Calculated properties

Li2In in Cmcm by DFT (r2SCAN) => shear modulus 23 GPa, Young's modulus 56 GPa
orthorhombic Ag2SnSe2S in #36 by r2SCANh => volume 26.6 Å³/atom
orthorhombic Au2InGe(001) surface in #59 by BEEF-vdW, on RPBE's structures => adsorption energy of H by BEEF-vdW 0.48 eV, adsorption energy of CO by BEEF-vdW -0.06 eV, adsorption energy of H less that of CO by BEEF-vdW 0.54 eV
tetragonal ordered Rb0.75Na0.25O2 in #121 by r2SCAN+rVV10 => volume 18.1 Å³/atom
Cu3SbS4 in Pmn21 by r2SCAN+rVV10 => elongation of the equilibrium shape 1.26, flatness of the equilibrium shape 1.06, mean surface energy of the equilibrium shape 0.46 J/m², formation energy of a 5 nm particle -0.231 eV per atom, sphericity of the equilibrium shape 0.91
rhombohedral Ba3Lu4O9 in #146 by DFT (r2SCAN) => energy of formation -3.47 eV/atom
tetragonal TbRu2Ge2 in #139 by DFT (r2SCAN) => energy of formation -0.72 eV/atom
triclinic Zn4CoSn3P16O48 in #1 by DFT (r2SCAN) (remark: the magnetic order is undecided) => largest atomic moment 2.62 μB, magnetisation 0.04 T, lead of parallel spins over the best other order 0.0 meV per magnetic atom
rhombohedral Zn15BeTi16O48 in #146 by r2SCANh => volume 10.1 Å³/atom
triclinic KSbSe2 in #2 by G0W0 with spin-orbit coupling => computed band gap 2.41 eV
tetragonal ordered Hf0.5Zr0.5C(110) surface in #123 by DFT (r2SCAN) => adsorption energy of CO by r2SCAN -1.55 eV
Hf3MoC4 in R-3m, temperature: 1600 by PET-MAD, by classical dynamics => mean linear thermal expansion from 300 K to 1600 K in dynamics under a universal potential 8.4 10⁻⁶/K